r2SCAN with HSE06 band edges gives Ge vacancy in Mg2SnGeN4 in Pmn21 (in equilibrium with the phases into which the crystal would decompose) an energy of formation for net charge -2 with the electron chemical potential at the VBM of 11.14 eV and an energy of formation for net charge -3 with the electron chemical potential at the VBM of 14.81 eV.

r²SCAN gives a dilute Nb solute in L10 FePt in P4/mmm (remark: it replaces Fe) a solution energy at the solubility limit of 0.13 eV, a solute relaxation volume of 4.6 Å³ per solute atom and an impurity magnetic moment of -0.5 μ_B.

r2SCAN+rVV10 gives a hexagonal LiClO4·3H2O(10-10) slab in P63mc (top layer a half layer of Li, then 2 H) a calculated forbidden gap width at the crystal surface of 6.35 eV.

r²SCAN gives tetragonal PZT 25/75 in I4mm a calculated band-gap energy of 2.4 eV.

r2SCAN+rVV10 gives trigonal At2Ge in P-3m1 a formation energy of -0.2 eV per atom.

r²SCAN predicts that a trigonal MgSe5Zn4(10-10) slab in P3m1 (top layer Mg2Zn3Se5, then Zn5Se5 and, on the other side, top layer Zn5Se5, then Mg2Zn3Se5) has a surface energy averaged over both terminations of 0.39 J/m² and an azimuthally averaged mean surface stress (tensile > 0) of 0.2 N/m.

r2SCAN+rVV10 with HSE06 band edges gives the Ba vacancy (V_Ba) in trigonal Ba2CaTe3 in P-3m1 a transition level ε(-/2-) measured from the VBM of 0.68 eV and a transition level ε(-/2-) measured down from the CBM of 1.50 eV.

r²SCAN predicts that a hexagonal β-copper(I) thiocyanate(21-30) slab (top layer CuSCN, then CuSCN) has an E_surf of 0.1 J/m².

r²SCAN predicts that the (011) surface of Rb3AsO4 in Pnma (ending in Rb over RbO) has a shift of the outer Rb atoms toward the vacuum, relative to the slab midplane of -0.40 Å.

r2SCAN+rVV10 predicts that an orthorhombic EuLiSb(001) slab in Pnma (top layer Eu, then Sb) has a work function φ of 2.2 eV.

r2SCAN with HSE06 band edges gives an O-on-Br antisite (O_Br) in orthorhombic BiBrO2Sr in Cmcm a N_unpaired (q = +1) of 0.00, a N_unpaired (q = 0) of 1 and a N_unpaired (q = -1) of 0.00.

r2SCAN+rVV10 predicts that monoclinic CrTa2Te6 in C2/m has a bulk layer spacing d of 6.68 Å and a shortest interlayer contact of 3.78 Å.

r²SCAN gives a rhombohedral Ag2Al7Y3(10-11) slab in R-3m (top layer Ag, then 2 Al) a work function φ of 4.3 eV.

HSE06 gives a defect pair of C at the N position and O at the N position (C_N–O_N) in beta-silicon nitride (remark: C_N–O_N(-2) has rearranged away from the named sites; the host may rearrange around C_N–O_N(-2); shallow levels aren't counted) a lowest stable q of -2 e.

r2SCAN with HSE06 band edges gives Te at the Sb position (Te_Sb) in cubic Na3O3Sb in I-43m (in the growth that favours it most) an energy of formation for net charge +1 with the electron chemical potential at the VBM of -0.15 eV, an energy of formation for net charge 0 with the electron chemical potential at the VBM of 2.56 eV, an energy of formation for net charge -1 with the electron chemical potential at the VBM of 6.09 eV, an energy of formation for net charge -2 with the electron chemical potential at the VBM of 10.18 eV and an energy of formation for net charge -3 with the electron chemical potential at the VBM of 14.88 eV.

HSE06 gives the O vacancy (V_O) in rhombohedral BCl2O3RbZn2 in R32 (remark: further charges may be stable) a transition level ε(2+/0) measured from the VBM of 2.37 eV and a transition level ε(2+/0) measured down from the CBM of 3.24 eV.

r2SCAN+rVV10 with HSE06 band edges predicts that the Al vacancy (V_Al) in orthorhombic AlBa2SbSe5 in Cmc21 (in the growth that favours it most) (remark: further charges may be stable) has an energy of formation for net charge +1 with the electron chemical potential at the VBM of 0.71 eV, an energy of formation for net charge -1 with the electron chemical potential at the VBM of 1.97 eV, an energy of formation for net charge -2 with the electron chemical potential at the VBM of 2.49 eV and an energy of formation for net charge -3 with the electron chemical potential at the VBM of 3.18 eV.

r²SCAN predicts that a tungsten divacancy (V_W–V_W) in 2H-tungsten disulfide in P63/mmc has a binding energy ((V_W–V_W)^{×} formed from V_W^{×} + V_W^{×}, energy released on pairing) of 2.09 eV.

r²SCAN predicts that the (001) surface of CsCN7 in P212121 (ending in N over N, from the bulk band edges) has an ionisation energy of 6.5 eV.

r²SCAN predicts that a tetragonal MgSr4Zn(100) slab in P4/mmm (top layer a half layer of Sr2Mg, then Sr2Zn) has a work function φ of 2.7 eV.

r2SCAN+rVV10 with HSE06 band edges predicts that N on Se's site in HgCd3Se4 in P-43m (in the growth that favours it most) (remark: further charges may be stable) has an energy of formation for net charge -1 with the electron chemical potential at the VBM of 4.46 eV.

r²SCAN predicts that a tetragonal CuEuOSe(001) slab in P4/nmm (top layer Eu, then 2 O and, on the other side, top layer Se, then 2 Cu) has a surface energy averaged over both terminations of 0.98 J/m² and an azimuthally averaged mean surface stress (tensile > 0) of -0.5 N/m.

HSE06 predicts that a tetragonal copper iron sulfide(101) slab in I-42d (top layer S, then Fe, S and Fe, from the bulk band edges) has an ionisation energy of 6.7 eV.

r2SCAN+rVV10 with HSE06 band edges gives the Se vacancy (V_Se) in rhombohedral DySe2Tl in R-3m (remark: further charges may be stable; 4f levels left out) a transition level ε(2+/+) measured from the VBM of 0.48 eV, a transition level ε(2+/+) measured down from the CBM of 1.22 eV, a transition level ε(+/0) measured from the VBM of 0.81 eV and a transition level ε(+/0) measured down from the CBM of 0.89 eV.